Computed values

r²SCAN+rVV10 predicts that trimethoxy(propyl)silane adsorbed on bare Mo(110) (1.12 nm² cell) (remark: the adsorbed molecule has a nearly broken bond) has an energy of molecular adsorption, with negative values meaning bound of -2.03 eV. rev-vdW-DF2//r²SCAN+rVV10 gives ZrCl4 adsorbed on a full inhibitor layer of butanethiol (bound by BuSH → C4H9* + S* + ½ H2; 2.7 per nm²), less one molecule per cell, on clean W(110) (1.48 nm² cell) (remark: not checked against measurements) an energy of molecular adsorption, with negative values meaning bound of -2.31 eV. rev-vdW-DF2//r²SCAN+rVV10 gives H2O adsorbed on a full inhibitor layer of (dimethylamino)trimethylsilane (bound by SiMe3(NMe2) → SiC3H9* + C2H6N*; 1.3 per nm²) on clean (001) surface of C54-TiSi2 (1.57 nm² cell) (remark: r2SCAN+rVV10 missed its lab check on layers' densities and losses; the slab has a lower form) an energy of molecular adsorption, with negative values meaning bound of -0.65 eV. ωB97M-V//r²SCAN+rVV10 gives tricarbonyl(2,3-dimethylbutadiene)ruthenium adsorbed on a full inhibitor layer of butylphosphonic acid (bound by BuPO3H2 + OH* → PC4H10O3* + H2O; 3.4 per nm²), less one molecule per cell, on amorphous SiO2 with 4.1 OH per nm² (1.45 nm² cell) (remark: not checked against measurements; one patch of a glass that a learned potential made; the slab has a lower form) an energy of molecular adsorption, with negative values meaning bound of -0.93 eV.